[r2SCAN] half-Heusler ErAuPb: sunlight absorbed by an opaque piece = 47 %, daylight through a 10 nm film = 15 %, mean interband ε2 from 800 to 2500 nm = 14
[r2SCAN] Li3N-type Na₃N: sunlight absorbed by an opaque piece = 74 %, daylight through a 10 nm film = 63 %, width of hyperbolic range = 0.00 eV, mean interband ε2 from 800 to 2500 nm = 5.4
[r2SCAN] epsilon-CoSi: sunlight absorbed by an opaque piece = 54 %, daylight through a 10 nm film = 28 %, mean interband ε2 from 800 to 2500 nm = 28
[r2SCAN] NbCrMnAl (space group F4̄3m, no. 216): sunlight absorbed by an opaque piece = 45 %, daylight through a 10 nm film = 15 %, mean interband ε2 from 800 to 2500 nm = 28
[r2SCAN] Ti₃PSe₃ (space group I4₁32, no. 214): sunlight absorbed by an opaque piece = 54 %, daylight through a 10 nm film = 42 %, mean interband ε2 from 800 to 2500 nm = 29
[r²SCAN+rVV10] La₄GeSb₂Te (space group P2/m, no. 10): sunlight absorbed by an opaque piece = 63 %, daylight through a 10 nm film = 42 %, width of hyperbolic range = 0.00 eV, mean interband ε2 from 800 to 2500 nm = 13
[r2SCAN] La2NiAs2 (space group P63/mmc): sunlight absorbed by an opaque piece = 59 %, daylight through a 10 nm film = 34 %, width of hyperbolic range = 0.00 eV, mean interband ε2 from 800 to 2500 nm = 11
[r²SCAN+rVV10] Tl₃BiTe (space group P2₁/m, no. 11): sunlight absorbed by an opaque piece = 46 %, daylight through a 10 nm film = 17 %, width of hyperbolic range = 0.00 eV, mean interband ε2 from 800 to 2500 nm = 17
[r2SCAN] BaCa₂Ge₂ (space group P2₁/m, no. 11): sunlight absorbed by an opaque piece = 57 %, daylight through a 10 nm film = 24 %, width of hyperbolic range = 0.22 eV, mean interband ε2 from 800 to 2500 nm = 4.1
[r²SCAN+rVV10] Hf₂Te₃Se (space group P3̄m1, no. 164): sunlight absorbed by an opaque piece = 60 %, daylight through a 10 nm film = 41 %, width of hyperbolic range = 0.00 eV, mean interband ε2 from 800 to 2500 nm = 8.5
[r2SCAN] antiperovskite Sc3AlC (space group Pm-3m): sunlight absorbed by an opaque piece = 53 %, daylight through a 10 nm film = 24 %, mean interband ε2 from 800 to 2500 nm = 19
[r²SCAN+rVV10] LiPb₂SbSe₄ (space group Imma, no. 74): sunlight absorbed by an opaque piece = 48 %, daylight through a 10 nm film = 16 %, width of hyperbolic range = 0.00 eV, mean interband ε2 from 800 to 2500 nm = 11
[r2SCAN] antiperovskite Lu₃AlC: sunlight absorbed by an opaque piece = 54 %, daylight through a 10 nm film = 28 %, mean interband ε2 from 800 to 2500 nm = 18
[r2SCAN] Ca₂CuAuAs₂ (space group P6̄m2, no. 187): sunlight absorbed by an opaque piece = 58 %, daylight through a 10 nm film = 21 %, width of hyperbolic range = 0.00 eV, mean interband ε2 from 800 to 2500 nm = 5.9
[r2SCAN] Rh2SnP (space group P21/c): sunlight absorbed by an opaque piece = 48 %, daylight through a 10 nm film = 20 %, width of hyperbolic range = 0.00 eV, mean interband ε2 from 800 to 2500 nm = 25
[r²SCAN+U] Li₂TiV₃O₈ (space group R3̄m, no. 166): sunlight absorbed by an opaque piece = 83 %, daylight through a 10 nm film = 88 %, width of hyperbolic range = 0.00 eV, mean interband ε2 from 800 to 2500 nm = 3.9
[r²SCAN+rVV10] CsKCd₂BiSb (space group P3m1, no. 156): sunlight absorbed by an opaque piece = 65 %, daylight through a 10 nm film = 36 %, width of hyperbolic range = 0.00 eV, mean interband ε2 from 800 to 2500 nm = 5.7
[r²SCAN+rVV10] BaSrAu₂Sb₂ (space group P3̄m1, no. 164): sunlight absorbed by an opaque piece = 57 %, daylight through a 10 nm film = 20 %, width of hyperbolic range = 0.00 eV, mean interband ε2 from 800 to 2500 nm = 8.5
[r²SCAN+rVV10] Cu₂HgSnTe₂S₂ (space group C2, no. 5): sunlight absorbed by an opaque piece = 66 %, daylight through a 10 nm film = 48 %, width of hyperbolic range = 0.00 eV, mean interband ε2 from 800 to 2500 nm = 6.3
[r²SCAN+rVV10] RbAuTe (space group P6₃/mmc, no. 194): sunlight absorbed by an opaque piece = 75 %, daylight through a 10 nm film = 66 %, width of hyperbolic range = 0.00 eV, mean interband ε2 from 800 to 2500 nm = 6.6
[r²SCAN+rVV10] BiTe (space group P3̄m1, no. 164): sunlight absorbed by an opaque piece = 37 %, daylight through a 10 nm film = 6 %, width of hyperbolic range = 0.00 eV, mean interband ε2 from 800 to 2500 nm = 22
[r2SCAN] Ca₃Si₅ (space group Fdd2, no. 43): sunlight absorbed by an opaque piece = 54 %, daylight through a 10 nm film = 31 %, width of hyperbolic range = 0.00 eV, mean interband ε2 from 800 to 2500 nm = 23
[r2SCAN] Zr₂As₂TeSe (space group Imm2, no. 44): sunlight absorbed by an opaque piece = 53 %, daylight through a 10 nm film = 31 %, width of hyperbolic range = 0.00 eV, mean interband ε2 from 800 to 2500 nm = 24
[r²SCAN+rVV10] Tl₂BiSbSe₄ (space group Imma, no. 74): sunlight absorbed by an opaque piece = 47 %, daylight through a 10 nm film = 11 %, width of hyperbolic range = 0.00 eV, mean interband ε2 from 800 to 2500 nm = 7.5
[r2SCAN] NaYPd6O8 (space group Pm-3): sunlight absorbed by an opaque piece = 62 %, daylight through a 10 nm film = 47 %, mean interband ε2 from 800 to 2500 nm = 9.9
[r2SCAN] Ca₂PtB₁₀ (space group Pbam, no. 55): sunlight absorbed by an opaque piece = 61 %, daylight through a 10 nm film = 30 %, width of hyperbolic range = 0.00 eV, mean interband ε2 from 800 to 2500 nm = 2.6
[r²SCAN+U] MnSbO₄ (space group I4₁md, no. 109): sunlight absorbed by an opaque piece = 84 %, daylight through a 10 nm film = 86 %, width of hyperbolic range = 0.00 eV, mean interband ε2 from 800 to 2500 nm = 3.9
[r2SCAN] TiCoP (space group Pnma, no. 62): sunlight absorbed by an opaque piece = 44 %, daylight through a 10 nm film = 21 %, width of hyperbolic range = 0.00 eV, mean interband ε2 from 800 to 2500 nm = 35
[r2SCAN] Rh₂Se₃ (space group R3̄c, no. 167): sunlight absorbed by an opaque piece = 48 %, daylight through a 10 nm film = 18 %, width of hyperbolic range = 0.00 eV, mean interband ε2 from 800 to 2500 nm = 18
[r2SCAN] Ca₂LaSnN (space group P4/mmm, no. 123): sunlight absorbed by an opaque piece = 63 %, daylight through a 10 nm film = 40 %, width of hyperbolic range = 0.00 eV, mean interband ε2 from 800 to 2500 nm = 9.2
[r2SCAN] NaTl₂Rh₃O₈ (space group R3m, no. 160): sunlight absorbed by an opaque piece = 72 %, daylight through a 10 nm film = 69 %, width of hyperbolic range = 0.00 eV, mean interband ε2 from 800 to 2500 nm = 12
[r²SCAN+rVV10] KCd₄As₃ (space group R3̄m, no. 166): sunlight absorbed by an opaque piece = 63 %, daylight through a 10 nm film = 47 %, width of hyperbolic range = 0.00 eV, mean interband ε2 from 800 to 2500 nm = 3.5